WMoPt2 (Pmm2) by TM => DOS near EF (about ±0.2 eV) 0.691 states/eV per atom, avg. Fermi velocity vF 3.760 10⁵ m/s
Cd2Zn (C2/m), lattice fixed to that of Au2Zn by WC => DOS near EF (about ±0.2 eV) 0.296 states/eV per atom, avg. Fermi velocity vF 13.21 10⁵ m/s
ZrNbCN (Pmma) by DFT-LDA => DOS near EF (about ±0.2 eV) 0.245 states/eV per atom
Cu5Pd (R32) by PBEsol+SOC => DOS near EF (about ±0.2 eV) 0.347 states/eV per atom
L12 Pt3In, uniaxially strained by +2.25% along [111], zero transverse strain by optB88-vdW => DOS near EF (about ±0.2 eV) 0.837 states/eV per atom, avg. Fermi velocity vF 3.649 10⁵ m/s, strain-induced change in total energy 7.600 meV/atom, uniaxial stress (+ tensile, − compressive) 5.994 GPa
SrAlSi (P4/nmm), lattice fixed to that of CaAlSi by DFT-LDA => DOS near EF (about ±0.2 eV) 0.700 states/eV per atom
VPd6In (P4/mmm) by r²SCAN+SOC => DOS near EF (about ±0.2 eV) 0.599 states/eV per atom, largest on-site spin moment 1.451 μB, largest single-atom μ_orb (magnitude) 0.028 μB
WP4 (C2/c) by DFT (PBEsol) => DOS near EF (about ±0.2 eV) 0.111 states/eV per atom, Hill-averaged shear modulus GH 101.1 GPa, isotropic Young's modulus in the Voigt–Reuss–Hill (VRH) scheme 248.8 GPa, polycrystalline Poisson's ratio ν (Hill average) 0.230, vL (polycrystal) 6.718 km/s, transverse wave speed cT in a polycrystalline solid 3.977 km/s